First-principles data

MnPd4Sb in C2/m by DFT-r2SCAN -> electrons per atom (filled shells, Sb 5p) 3.3, band centre from the Fermi level (filled shells, Sb 5p) -4.61 eV
Zr2Ni3Ir3 in Pmmm by DFT-r2SCAN -> electrons per atom (filled shells, Zr 4d) 3.1, band centre from the Fermi level (filled shells, Zr 4d) -3.21 eV, electrons per atom (filled shells, Ni 3d) 8.8, band centre from the Fermi level (filled shells, Ni 3d) -1.93 eV, electrons per atom (filled shells, Ir 5d) 8.0, band centre from the Fermi level (filled shells, Ir 5d) -3.01 eV
ZnTe (zinc telluride) in R-3m by r²SCAN+rVV10 -> electrons per atom (filled shells, Zn 3d) 10, band centre from the valence band top (filled shells, Zn 3d) -7.16 eV, electrons per atom (filled shells, Te 5s) 1.9, band centre from the valence band top (filled shells, Te 5s) -11.11 eV, electrons per atom (filled shells, Te 5p) 4.9, band centre from the valence band top (filled shells, Te 5p) -2.49 eV
Y2NiF8 in C2/m by r²SCAN+U -> electrons per atom (filled shells, Y 4d) 0.9, band centre from the valence band top (filled shells, Y 4d) -3.79 eV, electrons per atom (filled shells, Ni 3d) 8.1, band centre from the valence band top (filled shells, Ni 3d) -1.46 eV, electrons per atom (filled shells, F 2p) 5.6, band centre from the valence band top (filled shells, F 2p) -3.06 eV
BaSrSb4 in Pm by r²SCAN+rVV10 -> electrons per atom (filled shells, Ba 5p) 6.0, band centre from the Fermi level (filled shells, Ba 5p) -14.08 eV, electrons per atom (filled shells, Sb 5s) 1.8, band centre from the Fermi level (filled shells, Sb 5s) -9.49 eV, electrons per atom (filled shells, Sb 5p) 3.8, band centre from the Fermi level (filled shells, Sb 5p) -2.83 eV
Ti2Pd2InAl in P-6m2 by DFT-r2SCAN -> electrons per atom (filled shells, Ti 3d) 2.8, band centre from the Fermi level (filled shells, Ti 3d) -1.72 eV, electrons per atom (filled shells, Pd 4d) 9.2, band centre from the Fermi level (filled shells, Pd 4d) -3.82 eV, electrons per atom (filled shells, In 5s) 1.2, band centre from the Fermi level (filled shells, In 5s) -6.47 eV
Mg6AgAu5 in Cmmm by DFT-r2SCAN -> electrons per atom (filled shells, Ag 4d) 9.9, band centre from the Fermi level (filled shells, Ag 4d) -5.41 eV, electrons per atom (filled shells, Au 5d) 9.8, band centre from the Fermi level (filled shells, Au 5d) -5.08 eV
Ba2AgAs in Fm-3m by r²SCAN+rVV10 -> electrons per atom (filled shells, Ba 5p) 6.0, band centre from the valence band top (filled shells, Ba 5p) -13.89 eV, electrons per atom (filled shells, Ag 4d) 9.9, band centre from the valence band top (filled shells, Ag 4d) -4.68 eV, electrons per atom (filled shells, As 4s) 1.8, band centre from the valence band top (filled shells, As 4s) -9.55 eV
La2MgNi4Ga3 in P-4m2 by DFT-r2SCAN -> electrons per atom (filled shells, La 5d) 2.3, band centre from the Fermi level (filled shells, La 5d) -2.48 eV, electrons per atom (filled shells, La 4f) 0.2, band centre from the Fermi level (filled shells, La 4f) -1.64 eV, electrons per atom (filled shells, Ni 3d) 8.9, band centre from the Fermi level (filled shells, Ni 3d) -1.80 eV
LaAgCd in P-6m2 by DFT-r2SCAN -> electrons per atom (filled shells, La 5d) 2.6, band centre from the Fermi level (filled shells, La 5d) -1.71 eV, electrons per atom (filled shells, La 4f) 0.2, band centre from the Fermi level (filled shells, La 4f) -1.20 eV, electrons per atom (filled shells, Ag 4d) 9.8, band centre from the Fermi level (filled shells, Ag 4d) -4.91 eV
Y4GaTeS2 in P2/m by DFT-r2SCAN -> electrons per atom (filled shells, Y 4d) 2.1, band centre from the Fermi level (filled shells, Y 4d) -3.17 eV, electrons per atom (filled shells, Ga 4s) 1.2, band centre from the Fermi level (filled shells, Ga 4s) -6.13 eV, electrons per atom (filled shells, Ga 4p) 2.5, band centre from the Fermi level (filled shells, Ga 4p) -1.29 eV
V6PtGa in Amm2 by DFT-r2SCAN -> electrons per atom (filled shells, Ga 4p) 2.8, band centre from the Fermi level (filled shells, Ga 4p) -3.02 eV
Cs2PbI3Cl in Immm by r²SCAN+rVV10 -> electrons per atom (filled shells, Cs 5p) 6.0, band centre from the valence band top (filled shells, Cs 5p) -7.96 eV, electrons per atom (filled shells, Pb 6s) 2.0, band centre from the valence band top (filled shells, Pb 6s) -6.90 eV, electrons per atom (filled shells, Pb 6p) 1.5, electrons per atom (filled shells, I 5p) 5.5
Sr3Mg7Zn2 in R-3m by DFT-r2SCAN -> electrons per atom (filled shells, Zn 3d) 10, band centre from the Fermi level (filled shells, Zn 3d) -7.41 eV
YSc2Mg in P4/mmm by DFT-r2SCAN -> electrons per atom (filled shells, Y 4d) 2.3, band centre from the Fermi level (filled shells, Y 4d) -0.86 eV, electrons per atom (filled shells, Sc 3d) 1.9, band centre from the Fermi level (filled shells, Sc 3d) -0.80 eV
LaSc3Co in Pm-3m by DFT-r2SCAN -> electrons per atom (filled shells, La 5d) 2.7, band centre from the Fermi level (filled shells, La 5d) -1.18 eV, electrons per atom (filled shells, La 4f) 0.1, band centre from the Fermi level (filled shells, La 4f) -0.72 eV, electrons per atom (filled shells, Sc 3d) 1.7, band centre from the Fermi level (filled shells, Sc 3d) -1.42 eV
Ba4AsOTe in Cmcm by r²SCAN+rVV10 -> electrons per atom (filled shells, O 2p) 5.3, band centre from the Fermi level (filled shells, O 2p) -4.41 eV, electrons per atom (filled shells, Te 5s) 1.8, band centre from the Fermi level (filled shells, Te 5s) -12.29 eV, electrons per atom (filled shells, Te 5p) 5.2, band centre from the Fermi level (filled shells, Te 5p) -4.06 eV
Y2Rh3IrP4 in P-4m2 by DFT-r2SCAN -> electrons per atom (filled shells, Y 4d) 2.2, band centre from the Fermi level (filled shells, Y 4d) -3.12 eV, electrons per atom (filled shells, Rh 4d) 8.2, band centre from the Fermi level (filled shells, Rh 4d) -3.78 eV, electrons per atom (filled shells, Ir 5d) 7.8, band centre from the Fermi level (filled shells, Ir 5d) -3.70 eV
Rh2InSi in P4/mmm by DFT-r2SCAN -> electrons per atom (filled shells, Si 3p) 2.6, band centre from the Fermi level (filled shells, Si 3p) -5.37 eV
SrZnAsH in P4/nmm by DFT-r2SCAN -> electrons per atom (filled shells, Zn 3d) 10, band centre from the valence band top (filled shells, Zn 3d) -7.27 eV, electrons per atom (filled shells, As 4s) 1.8, band centre from the valence band top (filled shells, As 4s) -10.55 eV, electrons per atom (filled shells, As 4p) 4.7, band centre from the valence band top (filled shells, As 4p) -2.41 eV
AgIrF7 in Pnma by DFT-r2SCAN -> electrons per atom (filled shells, Ag 4d) 9.4, band centre from the valence band top (filled shells, Ag 4d) -2.28 eV, electrons per atom (filled shells, Ir 5d) 6.0, band centre from the valence band top (filled shells, Ir 5d) -4.95 eV, electrons per atom (filled shells, F 2p) 5.5, band centre from the valence band top (filled shells, F 2p) -4.16 eV
C16H13N3O5 in P21 by r²SCAN+rVV10 -> electrons per atom (filled shells, C 2p) 2.7, band centre from the valence band top (filled shells, C 2p) -4.49 eV, electrons per atom (filled shells, H 1s) 0.7, band centre from the valence band top (filled shells, H 1s) -5.35 eV, electrons per atom (filled shells, O 2p) 4.4, band centre from the valence band top (filled shells, O 2p) -3.48 eV
C12H2AgCl2N4 in P2/c by r²SCAN+rVV10 -> electrons per atom (filled shells, Ag 4d) 9.8, band centre from the Fermi level (filled shells, Ag 4d) -2.22 eV, electrons per atom (filled shells, C 2p) 2.5, band centre from the Fermi level (filled shells, C 2p) -6.09 eV, electrons per atom (filled shells, N 2p) 3.6, band centre from the Fermi level (filled shells, N 2p) -4.88 eV
BaPuO4 in Pbcm by r²SCAN+U -> electrons per atom (filled shells, O 2p) 4.6, band centre from the valence band top (filled shells, O 2p) -2.69 eV